Formula & Method & Remark & Result & lab value \\
\hline
film of cubic Cu(100) on tetragonal Ba$_2$ZnN$_2$(001) & r²SCAN+rVV10 & - & smallest cross-interface atomic separation 1.93 angstrom; interface dipole potential 3.06 eV & - \\
B33 nitinol & r²SCAN & - & ρ 6.54 g cm⁻³; formation energy with respect to competing phases -32 meV atom⁻¹; cohesive energy of the solid 5.07 eV/atom; density of states at the Fermi level 0.38 per eV per atom & TiNi (phase not stated): density = 6.45 g/cm³ (55-Nitinol, near-equiatomic) \\
film of tetragonal InGaSb$_2$(112) [zincblende (110)] on cubic AlSb(110) & r²SCAN+rVV10 & - & work per unit area to separate the interface into two free surfaces 1.36 J/m2; smallest cross-interface atomic separation 2.65 angstrom; interface dipole potential -0.0437 eV & - \\
C2/c Cu6Sn5(110) on P63/mmc BN(0001) & r²SCAN+rVV10 with HSE06 band edges & this method failed a lab check: a barrier's change between two metals on one substrate & n-type Schottky barrier height 2.23 eV; p-type Schottky barrier height 3.29 eV & - \\
film of orthorhombic BiGaO$_3$(010) on tetragonal Sr$_3$SiO$_5$(110) & r²SCAN+rVV10 & - & work per unit area to separate the interface into two free surfaces 0.975 J/m2; smallest cross-interface atomic separation 2.04 angstrom; interface dipole potential 0.638 eV & - \\
monolayer MoTe$_2$ stacked on monolayer PtTe$_2$ & HSE06 with r²SCAN's spin-orbit shift & - & calculated band gap E$_g$ of PtTe$_2$ 0.646 eV; calculated band gap E$_g$ of MoTe$_2$ 1.37 eV & - \\
I4/mmm Ba4Sb2O(001) on Pbca HfO2(010) & r²SCAN+rVV10 & - & work per unit area to separate the interface into two free surfaces 1.02 J/m2; smallest cross-interface atomic separation 2.52 angstrom; interface dipole potential -0.796 eV & - \\
monolayer PdSe$_2$ stacked on monolayer PtSe$_2$ & r²SCAN+rVV10 & - & interlayer adhesion energy 15.6 meV/Å^2; interlayer separation 3.26 angstrom; interface dipole energy -0.0348 eV & - \\